DFT results

gas-phase ion-pair formation e⁻ + PH(tBu) → P(tBu)⁺ (rearranged) + H⁻ + e⁻ | PBE0-D3(BJ)//ωB97X-D3(BJ) (remark: not checked against measurements) | Eth (thermochemical, 0 K) 9.64 eV
gas-phase ion-pair formation e⁻ + FeCpMe(CO) → FeCp(CO)⁺ + CH3⁻ + e⁻ | r2SCAN-D4//ωB97X-D3(BJ) (remark: not checked against measurements; a ground state's spin is unsure) | Eth (thermochemical, 0 K) 9.41 eV